DFT results

1. tetragonal (P42/nmc) ZrO2 with Y on 6.25% of the cation sites and compensating vacancies on 1.56% of the O sites, clamped to the polar phase's (001) plane at -3% biaxial strain, in its own lowest orientation, one quasi-random Zr30Y2O63 cell: r²SCAN+rVV10 (remark: not checked against measurements) mean optical permittivity 5.03
2. ligand loss from adsorbed Ru(cyclo[C(CHCH₃)CHCHCHCHCH])(chd) to give Ru(chd)* and cyclo[C(CHCH₃)CHCHCHCHCH]* on Ru(10-11), chd: 1,3-cyclohexadiene: rev-vdW-DF2 (remark: this method puts whole depositions too far uphill) reaction energy (each species adsorbed separately) -0.33 eV
3. beta-Si3N4 (space group P63/m), Si on N's site, charge 0, spin 1/2, on the N site with 3 Si at a mean 1.73 Å, about C3h symmetry, nucleus: N with 3 Si at 1.73 Å, 5.78 Å from the atom with the most spin, mean of 2 alike: r²SCAN on HSE06 geometries (remark: this charge is never the stable one; in a test radical the isotropic part was over 25% off the all-electron value) isotropic ¹⁴N hyperfine coupling a 0.74 MHz, axial ¹⁴N hyperfine coupling b (A∥ = a + 2b) 0.26 MHz
4. gaseous FeOF2, name: difluorooxoiron: ωB97X-D3(BJ) Fe-O distance 1.576 Å, Fe-F distance (center to ligand) 1.733 Å, F-Fe-F angle 145 degrees, F-Fe-O angle 108 degrees
5. perovskite BaTiO3 with 2 Ta for Ti and 1 Ba vacancy in 8 formula units, lowest arrangement found, stress-free, space group Cm, pseudocubic axes a ≤ b ≤ c: r²SCAN+rVV10 (remark: not checked against measurements; includes local shifts around the defects) mean polar displacement of Ti along a 0.078 Å, mean polar displacement of Ti along b 0.078 Å, mean polar displacement of Ti along c 0.130 Å
6. reaction CoCp(CO)2(g) + 2/3 Si3H8(g) → CoSi2(s) + 5/2 C2H2(g) + 2 CO(g) + 8/3 H2(g): RPBE//rev-vdW-DF2 (remark: this method missed its lab check, putting depositions too far uphill) electronic reaction energy 4.94 eV, reaction free energy with each gas at 1 bar (200 °C) 1.02 eV, reaction free energy with each gas at 1 bar (300 °C) 0.29 eV, reaction free energy with each gas at 1 bar (400 °C) -0.44 eV
7. gaseous As(NH2)3, name: triaminoarsine: binary-encounter-Bethe (BEB) theory on Hartree-Fock orbitals with an ωB97M-V threshold (remark: not checked against measurements) total electron-impact ionization cross section at 10 eV 0.213 Å², total electron-impact ionization cross section at 12 eV 0.741 Å², total electron-impact ionization cross section at 15 eV 1.94 Å², total electron-impact ionization cross section at 20 eV 4.21 Å², total electron-impact ionization cross section at 30 eV 7.64 Å², total electron-impact ionization cross section at 50 eV 10.5 Å²
8. H-covered Co(0001) (1 ML, fcc sites), reaction HfCl4 → HfCl3* + Cl*, 0.84 nm² cell: r²SCAN+rVV10 (remark: not checked against measurements) reaction energy (from the separated reactants to the adsorbed products) 0.10 eV